First-principles data

crystal	system	functional	remark	result
(2×1)-reconstructed Si(100) carrying one F on every dimer atom	etch step (*Si)SiF3 → *SiF + SiF2(g) (SiF2 leaving; once the site has reacted with 2 F2), cell area 1.18 nm²	r²SCAN+rVV10	-	length of the newly formed Si-F bond in the product 1.61 Å
amorphous SiO2 with 4.1 OH per nm²	etch step (*O)3SiF + HF(g) → (*O)2SiF2 + *OH (HF breaking the Si-O back bond), at a site where one Si atom starts bonded to F at 1.58, O at 1.60, O at 1.61, O at 1.63 Å, 1.45 nm² cell	r²SCAN+rVV10	one patch of a glass that a learned potential made; one site of one small amorphous model; the reference surface relaxed to a lower form; the surface is metastable, as it has a lower form	length of the newly formed Si-F bond in the product 1.58 Å; length of the newly formed O-H bond in the product 0.97 Å
Si0.5Ge0.5(100)-(2×1), with one F on each dimer atom	etch step (*Ge)2(*GeF)SiF + HF(g) → (*Ge)2SiF2 + *GeHF (HF breaking the Si-Ge dimer bond), at a site where one Si atom starts bonded to F at 1.59, Ge at 2.38, Ge at 2.39, Ge at 2.46 Å, 1.22 nm² cell	r²SCAN+rVV10	one random arrangement of the alloy	length of the newly formed Si-F bond in the product 1.59 Å; length of the newly formed Ge-H bond in the product 1.52 Å
amorphous Si3N4 surface with 4.3 F/nm² and 4.3 NH/nm²	etch step (*N)3SiF + F2(g) → (*N)2SiF2 + *NF (F2 breaking the Si-N back bond), cleavage of the 1.80 Å bond of the Si initially coordinated by F at 1.58 Å and N at 1.73, 1.77 and 1.80 Å, cell area 1.16 nm²	r²SCAN+rVV10	its edge-sharing tetrahedra may be unusually reactive; one patch of a glass that a learned potential made; one site of one small amorphous model; the surface is metastable, as it has a lower form	length of the newly formed Si–F bond in the product 1.57 Å; length of the newly formed N–F bond in the product 1.46 Å